Computed values

r²SCAN+rVV10 run on h-BN-like GaN with 50% Sc substitution on the cation sublattice, layers constrained to be planar, clamped to the wurtzite phase's (0001) plane at -2% biaxial strain, one quasi-random Ga24Sc24N48 cell (remark: not checked against measurements) finished: energy relative to the wurtzite film = 292.8 meV per formula unit
HSE06 on r²SCAN+rVV10 geometries run on h-BN-like GaN with 33.3% Y substitution on the cation sublattice, layers constrained to be planar, clamped to the wurtzite phase's (0001) plane at +2% biaxial strain, one quasi-random Ga32Y16N48 cell (remark: not checked against measurements) finished: energy relative to the wurtzite film = 257.8 meV per formula unit
DFT (r2SCAN) run on h-BN-like Al0.75Sc0.25N with 8.33% Y substitution on the cation sublattice, layers constrained to be planar, clamped to the wurtzite phase's (0001) plane at 0% biaxial strain, one quasi-random Al32Sc12Y4N48 cell (remark: not checked against measurements) finished: energy relative to the wurtzite film = 283.4 meV per formula unit
r²SCAN+rVV10 run on layered hexagonal (held flat) AlN with Ca on 8.33% of the cation sites and Si on 8.33% of the cation sites, clamped to the wurtzite phase's (0001) plane at +2% biaxial strain, one quasi-random Al40Ca4Si4N48 cell (remark: not checked against measurements) finished: energy relative to the wurtzite film = 320.8 meV per formula unit
DFT-PBEsol run on h-BN-like GaN with 16.7% Gd substitution on the cation sublattice, layers constrained to be planar, clamped to the wurtzite phase's (0001) plane at -3% biaxial strain, one quasi-random Ga40Gd8N48 cell (remark: not checked against measurements) finished: energy relative to the wurtzite film = 508.7 meV per formula unit
HSE06 on r²SCAN+rVV10 geometries run on h-BN-like Al0.75Sc0.25N with 16.7% Y substitution on the cation sublattice, layers constrained to be planar, clamped to the wurtzite phase's (0001) plane at +3% biaxial strain, one quasi-random Al28Sc12Y8N48 cell (remark: not checked against measurements) finished: energy relative to the wurtzite film = 98.0 meV per formula unit
r²SCAN+rVV10 run on h-BN-like GaN with 25% Sc substitution on the cation sublattice, layers constrained to be planar, clamped to the wurtzite phase's (0001) plane at +1% biaxial strain, one quasi-random Ga36Sc12N48 cell (remark: not checked against measurements) finished: energy relative to the wurtzite film = 331.2 meV per formula unit
HSE06 on r²SCAN+rVV10 geometries run on h-BN-like AlN with 33.3% Gd substitution on the cation sublattice, layers constrained to be planar, clamped to the wurtzite phase's (0001) plane at +1% biaxial strain, one quasi-random Al32Gd16N48 cell (remark: not checked against measurements) finished: energy relative to the wurtzite film = 323.6 meV per formula unit
r²SCAN+rVV10 run on layered hexagonal (held flat) GaN with La on 16.7% of the cation sites, clamped to the wurtzite phase's (0001) plane at +3% biaxial strain, one quasi-random Ga40La8N48 cell (remark: not checked against measurements) finished: energy relative to the wurtzite film = 361.8 meV per formula unit
DFT (LDA) run on h-BN-like Al0.67Sc0.33N with 8.33% B substitution on the cation sublattice, layers constrained to be planar, clamped to the wurtzite phase's (0001) plane at -1% biaxial strain, one quasi-random Al28Sc16B4N48 cell (remark: not checked against measurements) finished: energy relative to the wurtzite film = 188.7 meV per formula unit
DFT (r2SCAN) run on h-BN-like Al0.75Sc0.25N with 8.33% La substitution on the cation sublattice, layers constrained to be planar, clamped to the wurtzite phase's (0001) plane at +1% biaxial strain, one quasi-random Al32Sc12La4N48 cell (remark: not checked against measurements) finished: energy relative to the wurtzite film = 287.0 meV per formula unit
r²SCAN+rVV10 run on layered hexagonal (held flat) AlN with Lu on 16.7% of the cation sites, clamped to the wurtzite phase's (0001) plane at -1% biaxial strain, one quasi-random Al40Lu8N48 cell (remark: not checked against measurements) finished: energy relative to the wurtzite film = 456.0 meV per formula unit